Ni2Si in Pnma, No. 62, Ni-site vanadium, most stable of the symmetry-inequivalent sites
functional: optB86b-vdW on r²SCAN geometries
local magnetic moment on V: 0.46 μB